Computed values

Ti2GaC MAX phase (P63/mmc), Ti 2p core level, reference: titanium, in space group 194
functional: DFT-r2SCAN
binding energy EB (EF = 0): 453.85 eV
XPS binding energy shift: 0.05 eV
initial-state contribution to the binding energy shift: -0.19 eV
screening contribution to the core-level shift: 0.24 eV